thermal ALD of Rh on Rh(111) from Rh(acac)(cod), then B2H6, doses: 10 Pa for 2 s then 100 Pa for 10 s, with 5 s purges, acac: acetylacetonate, cod: 1,5-cyclooctadiene / a mean-field microkinetic model on rev-vdW-DF2 (worse than guessing on published processes) (remark: this model missed its lab check; the model has no sink for the precursor's carbon, so any that stays limits growth; saturation is unsure, as dense layers rebuild the surface; no growth of Rh, with solid B13C2 favoured; that may be false, as this functional puts deposition too far uphill) / net per-cycle Rh growth at 100 °C 0.00 atoms/nm²